DFT results

PBE0-D3(BJ)/SMD//B3LYP-D4 with no outer waters and a literature proton hydration energy predicts that the aqueous equilibrium [In(C4H4O6)(H2O)4]⁺ ⇌ [In(C4H4O6)(OH)(H2O)2] + H2O + H⁺ (ligand, in any protonation state: L-tartrate) (remark: the same calculation in ωB97M-V/SMD missed its lab check; the method's mean absolute error on like measurements is 4.1 log units) has an acid ionization constant (pK_a) at 25 °C of 2.6.